## trigonal Au3In4Sb2 [P3m1, no. 156]
r²SCAN results
cell parameter a: 4.669 Å
lattice parameter c: 11.77 Å